α-cristobalite SiO2(101) surface with 4.9 single silanol groups per nm², O atom (in C8H23OSb2Si2; bonded to C and Sb; accepting an H bond from O) of the adsorbed product of the step O-Sb(OEt)2* + Sb(SiMe3)3 → O-Sb(OEt)(Sb(SiMe3)2)* + SiMe3(OEt) (earlier: Sb(OEt)3 binds at O-H and loses OEt as EtOH), adsorption density 0.61 nm⁻² by HSE06 ΔSCF on r2SCAN+rVV10 geometries (remark: its lab check passed, but had no case like this; the product may have lower forms; less sure, as electrons probably drifted into a level that the hole pulls down) -> binding energy Eb of the oxygen 1s level with respect to the vacuum level of the surface without adsorbates (calibrated to one measured line) 537.05 eV, O 1s core-level shift with respect to the substrate line -0.90 eV